Calculated properties

| compound | space group | system | theory | result |
|---|---|---|---|---|
| Hg2Pd5Mn | C2/m | - | r2SCAN meta-GGA | bulk modulus B_0 142 GPa |
| Au3LuO6 | P-3m1 | (0001) face, slab: large | the study of adsorption in HSE06+D4 (starting from r²SCAN's structures) | energy of adsorption of OH from the D4-corrected HSE06 hybrid functional 2.31 eV |
| Co3Ta | P63/mmc | (11-20) face | r2SCAN meta-GGA | surface energy per unit area 2.66 J/m2 |
| MgK2GeS4 | Fddd | - | r²SCAN+rVV10 | bulk modulus B_0 20 GPa |
| tristrontium silicate | P4/ncc | - | HSE06 hybrid DFT | theoretical lowest direct bandgap 5.59 eV; bandgap calculated with spin–orbit coupling (SOC) 5.56 eV |
| V2Ca5O10 | P21/c | - | r²SCAN+U | modulus of rigidity 34 GPa; Young's modulus of elasticity 88 GPa |
| MnTaGe | P-62m | (10-11) face | r2SCAN meta-GGA | surface energy per unit area 2.20 J/m2 |
| Cr3K2S6 | C2/m | - | r2SCAN meta-GGA | elongation of the equilibrium crystal habit 1.01; ECS flatness 1.05; proportion of the equilibrium particle surface occupied by the dominant facet type 32 %; weighted surface energy γ̄ (Wulff shape) 0.40 J/m2; ΔE_f (5 nm particle) -1.090 eV/atom; Wadell sphericity of the Wulff polyhedron 0.92 |
| VCuS3 | Pmn21 | - | r2SCAN meta-GGA | net magnetization 0.00 μ_B/atom |
| BaMo3OHS3 | P21/m | - | r2SCAN meta-GGA | bulk modulus B_0 38 GPa |
| Ni16GdBa14NaO32 | Pm | - | r²SCAN+U | density 5.93 g/cc; energy relative to the most stable decomposition products 61 meV per atom |
| MgZr4O9 | C2/m | - | r2SCAN meta-GGA | net magnetization 0.00 μ_B/atom |
| VAl4 | P21/m | - | r2SCAN meta-GGA | bulk modulus B_0 123 GPa |
| CuPb4RbCs2F12 | C2/m | - | PBE0 | ΔH_f -2.39 eV/atom |
| Hf4Sc2LiNaS12 | Cm | - | r2SCAN meta-GGA | density 4.29 g/cc; energy relative to the most stable decomposition products 11 meV per atom; E_coh per atom 5.47 eV/atom |
| Ti4Sr3O11 | Cmmm | - | r2SCAN meta-GGA | ΔH_f -3.40 eV/atom |
| InGa3B4O12 | R32 | - | r²SCAN+rVV10 | modulus of rigidity 86 GPa; Young's modulus of elasticity 227 GPa |
| Ni2AcB2 | I4/mmm | (112) face, NM calculation | DFT (PBEsol) | surface energy per unit area 1.59 J/m2 |
| nickel nitrate | R-3 | - | r²SCAN+U+rVV10 | bulk modulus B_0 36 GPa |
| chalcopyrite AlGaN2 | - | - | HSE06 hybrid DFT | theoretical lowest direct bandgap 4.22 eV; bandgap calculated with spin–orbit coupling (SOC) 4.22 eV |
| KTaMoO6 | P2 | - | HSE06 hybrid DFT | average volume per atom 13.4 Å^3/atom |
| Hf12Ba5N18 | P-31m | - | r²SCAN, harmonic | softest optical mode frequency at the Γ point (r2SCAN, negative for an unstable mode) 41 cm⁻¹; highest Γ-point phonon frequency without LO-TO splitting (r2SCAN) 613 cm⁻¹; minimum r2SCAN phonon frequency at cell-doubling zone-boundary points (negative if imaginary) 21 cm⁻¹; phonon ω_min (r2SCAN, negative if imaginary, else 0) 0 cm⁻¹; maximum phonon frequency (r2SCAN) 644 cm⁻¹; avg. phonon freq. (DFT, r2SCAN) 313 cm⁻¹ |
| HfPbS3 | Pnma | - | HSE06 with spin-orbit coupling | theoretical electronic band gap 2.00 eV |
| ZnSrAs2 | P21/m | - | r²SCAN+rVV10 | modulus of rigidity 34 GPa; Young's modulus of elasticity 84 GPa |